Computed values

According to HSE06, ZrSi(001)/Si(111) interface with Sb substituted for Si (2D concentration of 1.95×10¹⁴ atoms per cm²) (remark: the contact is strongly strained; an idealized interface; the same calculation in r2SCAN failed its lab check) has a total energy with the impurity replacing Si in the interior of Si minus that with it at the main interface site of 1.04 eV, a dopant energy on the Si lattice site in the third Si atomic layer from the interface, relative to the primary interface site of 0.75 eV, a site energy w.r.t. the main interface site (substitutional, 1st Si atomic layer) of 0.00 eV and a substitutional impurity energy on the silicon site in the bulk region of ZrSi, referenced to the principal interface site of 1.46 eV. According to r²SCAN+rVV10, tetragonal ZnP2(001) covered by orthorhombic Cu2GeTe3(010) has a closest atomic contact across the interface of 2.24 angstrom and a dipole potential step across the interface of 0.03 eV.